Computed values

When a complex of Li at an interstitial site and a N atom occupying an O lattice site in α-quartz SiO2 (total magnetic moment 1 μB for q = -1 and 0 μB for q = -2, metastable configuration at q = -1) is calculated with DD-r2SCAN (remark: one charge is never the lowest (negative U); the pair isn't bound at some charges; one vibration describes it poorly; such barriers missed their lab check, and real ones can be far lower), the classical activation energy for electron capture at charge -1, from the CC diagram is 0.67 eV and the Marcus activation energy for electron capture by the defect in charge state -1 is 0.05 eV. When W on Hf's site next to interstitial H in monoclinic HfO2 [P21/c] (net spin 2 μB at charge -1 and 1 μB at charge -2, in a metastable form at charge -2) is calculated with HISS (remark: such barriers missed their lab check, and real ones can be far lower), the classical activation energy for electron capture at charge -1, from the CC diagram is 0.22 eV.